Simulation summary

| Formula | Space group | Case | Functional | AMSET-predicted Seebeck coefficient α at nh = 10¹⁹ cm⁻³ and T = 900 K [μV K⁻¹] | p-type PF_max (AMSET, 900 K) [μW/(cm K²)] | p-type PF_max (AMSET, best axis, 900 K) [μW/(cm K²)] | Best-to-worst-axis S²σ ratio at 900 K from AMSET, at the hole concentration that maximises the best-axis S²σ | Dimensionless figure of merit at 900 K, optimized over hole concentration, for an assumed phonon thermal conductivity |
|---|---|---|---|---|---|---|---|---|
| Y3AgCuAuTe6 | P3 | temperature: 900, bands: hse06, carriers: holes, doping: 19 | AMSET without the carriers' screening of phonons (r²SCAN's bands fitted to HSE06's, with spin-orbit coupling) | 386 | 13.8 | 14.4 | 1.1 | 0.74 |
| Si19C4 | P-43n | temperature: 900, bands: hse06, carriers: holes, doping: 19 | AMSET without the carriers' screening of phonons (r²SCAN's bands fitted to HSE06's, with spin-orbit coupling) | 444 | 33.2 | 33.2 | 1.0 | 2.05 |